First-principles data

crystal; space group; system; method; result
Pd2Mo5N3; P3m1; non-spin-polarized; r2SCAN meta-GGA; cell volume per atom 12 Å³ per atom
Al2CTe; I-42d; -; HSE06+D3; theoretical electronic band gap 1.3 eV
HgSi2O4; R-3m; -; HSE06 hybrid DFT; E_f -2.5 eV/atom
arsenopyrite-type CoSb2; -; (11-1) face, non-spin-polarized; r2SCAN meta-GGA; workfunction 4.4 eV